{"formula": "Ba2Lu2O5", "sg": "Ima2", "xc": "r2SCAN with independent particles and HSE06's gap, at 589 nm", "birefringence Δn at 589 nm for a photon energy below the direct gap": 0.017, "refractive index n at 589 nm (below the direct band gap)": 1.93}
{"formula": "Y2O2Se", "sg": "P-3m1, #164", "xc": "r2SCAN with independent particles and HSE06's gap, at 589 nm", "birefringence Δn at 589 nm for a photon energy below the direct gap": 0.038, "refractive index n at 589 nm (below the direct band gap)": 2.31}